At the r2SCAN+rVV10 level, monoclinic La6GeSb2Te3 in C2/m shows a states at the Fermi level per eV per atom of its element (Te 5s) of 0.002 and a states at the Fermi level per eV per atom of its element (Te 5p) of 0.060.
According to r2SCAN+rVV10, La2AgGeSe5 in Cmc21 has a states at the Fermi level per eV per atom of its element (Ag 4d) of 0.002, a states at the Fermi level per eV per atom of its element (La 5d) of 0.020, a states at the Fermi level per eV per atom of its element (La 4f) of 0.010, a states at the Fermi level per eV per atom of its element (Ge 4s) of 0.11, a states at the Fermi level per eV per atom of its element (Ge 4p) of 0.038 and a states at the Fermi level per eV per atom of its element (Se 4p) of 0.039.
According to r2SCAN, tetragonal V14MoAu in P4/mmm has a states at the Fermi level per eV per atom of its element (V 3d) of 0.90, a states at the Fermi level per eV per atom of its element (Mo 4d) of 0.37 and a states at the Fermi level per eV per atom of its element (Au 5d) of 0.082.
At the r2SCAN level, rhombohedral CuAu4Al2 in R-3m shows a states at the Fermi level per eV per atom of its element (Cu 3d) of 0.089, a states at the Fermi level per eV per atom of its element (Au 5d) of 0.072 and a states at the Fermi level per eV per atom of its element (Al 3p) of 0.32.
At the r2SCAN level, monoclinic Pd5Pt2Zn4 in C2/m shows a states at the Fermi level per eV per atom of its element (Pd 4d) of 0.30, a states at the Fermi level per eV per atom of its element (Pt 5d) of 0.36 and a states at the Fermi level per eV per atom of its element (Zn 3d) of 0.007.
According to r2SCAN, Y4RhAl3 in Pmm2 has a states at the Fermi level per eV per atom of its element (Y 4d) of 0.89, a states at the Fermi level per eV per atom of its element (Rh 4d) of 0.37 and a states at the Fermi level per eV per atom of its element (Al 3p) of 0.44.
At the r2SCAN level, hexagonal Ag3Bi in P6_3/mmc shows a states at the Fermi level per eV per atom of its element (Ag 4d) of 0.041, a states at the Fermi level per eV per atom of its element (Bi 6s) of 0.037 and a states at the Fermi level per eV per atom of its element (Bi 6p) of 0.54.
According to r2SCAN, Ti2Au6Al in P42/mnm has a states at the Fermi level per eV per atom of its element (Ti 3d) of 1.41, a states at the Fermi level per eV per atom of its element (Au 5d) of 0.10 and a states at the Fermi level per eV per atom of its element (Al 3p) of 0.24.
At the r2SCAN level, rhombohedral Y4Rh9Ga5 in R-3m shows a states at the Fermi level per eV per atom of its element (Y 4d) of 0.52, a states at the Fermi level per eV per atom of its element (Rh 4d) of 0.42, a states at the Fermi level per eV per atom of its element (Ga 4s) of 0.031 and a states at the Fermi level per eV per atom of its element (Ga 4p) of 0.31.
At the r2SCAN level, tetragonal MnRh2Zn in P4/mmm shows a states at the Fermi level per eV per atom of its element (Mn 3d) of 0.41, a states at the Fermi level per eV per atom of its element (Rh 4d) of 0.75 and a states at the Fermi level per eV per atom of its element (Zn 3d) of 0.013.
At the r2SCAN level, cubic Ta3Fe in Pm-3n shows a states at the Fermi level per eV per atom of its element (Ta 5d) of 0.51 and a states at the Fermi level per eV per atom of its element (Fe 3d) of 0.78.
According to r2SCAN, orthorhombic Sc6Co5 in Immm has a states at the Fermi level per eV per atom of its element (Sc 3d) of 0.33 and a states at the Fermi level per eV per atom of its element (Co 3d) of 0.16.
At the r2SCAN level, Mg2CuZn3 in P63/mmc shows a states at the Fermi level per eV per atom of its element (Cu 3d) of 0.058 and a states at the Fermi level per eV per atom of its element (Zn 3d) of 0.007.
According to r2SCAN, hexagonal Sr5In5Si in P-6m2 has a states at the Fermi level per eV per atom of its element (Sr 4d) of 0.35, a states at the Fermi level per eV per atom of its element (In 5s) of 0.027, a states at the Fermi level per eV per atom of its element (In 5p) of 0.37 and a states at the Fermi level per eV per atom of its element (Si 3p) of 0.66.
At the r2SCAN level, orthorhombic Hf3Mn2Ru in Cmmm shows a states at the Fermi level per eV per atom of its element (Hf 5d) of 0.32, a states at the Fermi level per eV per atom of its element (Mn 3d) of 0.68 and a states at the Fermi level per eV per atom of its element (Ru 4d) of 0.19.
According to r2SCAN, monoclinic SrFeAl11 in C2/m has a states at the Fermi level per eV per atom of its element (Sr 4d) of 0.34, a states at the Fermi level per eV per atom of its element (Fe 3d) of 0.93 and a states at the Fermi level per eV per atom of its element (Al 3p) of 0.22.
According to r2SCAN, monoclinic Ba2CaF8 in C2/m has a states at the Fermi level per eV per atom of its element (Ba 5d) of 0.004, a states at the Fermi level per eV per atom of its element (Ca 3d) of 0.003 and a states at the Fermi level per eV per atom of its element (F 2p) of 0.16.
According to r2SCAN, Ca2AgAl in P21/m has a states at the Fermi level per eV per atom of its element (Ca 3d) of 0.46, a states at the Fermi level per eV per atom of its element (Ag 4d) of 0.048 and a states at the Fermi level per eV per atom of its element (Al 3p) of 0.97.
At the r2SCAN+rVV10 level, SrCa2GaN in P4/mmm shows a states at the Fermi level per eV per atom of its element (Sr 4d) of 0.38, a states at the Fermi level per eV per atom of its element (Ca 3d) of 0.22, a states at the Fermi level per eV per atom of its element (Ga 4s) of 0.016, a states at the Fermi level per eV per atom of its element (Ga 4p) of 1.08 and a states at the Fermi level per eV per atom of its element (N 2p) of 0.14.
At the r2SCAN level, tetragonal CrRh4CuIn2 in P4/mmm shows a states at the Fermi level per eV per atom of its element (Cr 3d) of 0.81, a states at the Fermi level per eV per atom of its element (Rh 4d) of 0.71, a states at the Fermi level per eV per atom of its element (Cu 3d) of 0.22, a states at the Fermi level per eV per atom of its element (In 5s) of 0.021 and a states at the Fermi level per eV per atom of its element (In 5p) of 0.078.
At the r2SCAN level, cubic U4Tc7Si6 in Im-3m shows a states at the Fermi level per eV per atom of its element (U 6d) of 0.23, a states at the Fermi level per eV per atom of its element (U 5f) of 1.15, a states at the Fermi level per eV per atom of its element (Tc 4d) of 0.21 and a states at the Fermi level per eV per atom of its element (Si 3p) of 0.13.
According to r2SCAN, rhombohedral CaPd2Au in R-3m has a states at the Fermi level per eV per atom of its element (Ca 3d) of 0.13, a states at the Fermi level per eV per atom of its element (Pd 4d) of 0.39 and a states at the Fermi level per eV per atom of its element (Au 5d) of 0.079.
According to r2SCAN, tetragonal BaAuInAl2 in I4mm has a states at the Fermi level per eV per atom of its element (Ba 5d) of 0.48, a states at the Fermi level per eV per atom of its element (Au 5d) of 0.072, a states at the Fermi level per eV per atom of its element (In 5s) of 0.028, a states at the Fermi level per eV per atom of its element (In 5p) of 0.35 and a states at the Fermi level per eV per atom of its element (Al 3p) of 0.34.
At the r2SCAN level, Au3GeBi2 in Imm2 shows a states at the Fermi level per eV per atom of its element (Au 5d) of 0.096, a states at the Fermi level per eV per atom of its element (Ge 4s) of 0.081, a states at the Fermi level per eV per atom of its element (Ge 4p) of 0.45, a states at the Fermi level per eV per atom of its element (Bi 6s) of 0.018 and a states at the Fermi level per eV per atom of its element (Bi 6p) of 0.51.